Simulation summary

RhAl (rhodium aluminide) [Pm-3m], La diffusion via vacancies, on the Rh sublattice, in a pair with one Rh vacancy; r²SCAN (remark: this method missed its lab check; may not be converged with the cell's size; an upper bound); extrinsic diffusion activation energy (fixed vacancy concentration) 2.70 eV
AuAl2 (purple plague) [Fm-3m], W diffusion via vacancies, on the Al sublattice, in a pair with one Al vacancy; optB86b-vdW on r2SCAN geometries (remark: the same calculation in r2SCAN missed its lab check); extrinsic diffusion activation energy (fixed vacancy concentration) 1.24 eV
NiAl [Pm-3m], Hf migration by the vacancy mechanism, starting from Hf on Ni's site and a vacancy of Ni, whose lowest pair has Hf moved to Al's site; RPBE on r2SCAN geometries (remark: the same calculation in r2SCAN missed its lab check; an upper bound); extrinsic diffusion activation energy (fixed vacancy concentration) 2.09 eV
MoP [P-6m2], K migration by the vacancy mechanism, on Mo's site, paired with a vacancy of Mo; r²SCAN (remark: this method missed its lab check; a structure wasn't relaxed in its final electronic state; an upper bound); extrinsic diffusion activation energy (fixed vacancy concentration) 3.55 eV
Ti2N (dititanium nitride) [P4_2/mnm], vanadium diffusion via vacancies, on the Ti sublattice, in a pair with one Ti vacancy; optB86b-vdW on r2SCAN geometries (remark: the same calculation in r2SCAN missed its lab check); extrinsic diffusion activation energy (fixed vacancy concentration) 2.64 eV
Pd2Si [P-62m], Ag migration by the vacancy mechanism, on Pd's site, paired with a vacancy of Pd; optB86b-vdW on r2SCAN geometries (remark: the same calculation in r2SCAN missed its lab check); extrinsic diffusion activation energy (fixed vacancy concentration) 1.29 eV
ZrB2 [P6/mmm], Os migration by the vacancy mechanism, on Zr's site, paired with a vacancy of Zr; optB86b-vdW on r2SCAN geometries (remark: the same calculation in r2SCAN missed its lab check; may not be converged with the cell's size); extrinsic diffusion activation energy (fixed vacancy concentration) 4.40 eV
RuAl (ruthenium aluminide) [Pm-3m], Hf diffusion via vacancies, on the Al sublattice, in a pair with one Al vacancy; RPBE on r2SCAN geometries (remark: the same calculation in r2SCAN missed its lab check; a structure wasn't relaxed in its final electronic state; the vacancy wasn't relaxed in its final electronic state); extrinsic diffusion activation energy (fixed vacancy concentration) 3.09 eV
NiSi2 [Fm-3m], Sn migration by the vacancy mechanism, on Si's site, paired with a vacancy of Si; r²SCAN (remark: this method missed its lab check; an upper bound); extrinsic diffusion activation energy (fixed vacancy concentration) 1.00 eV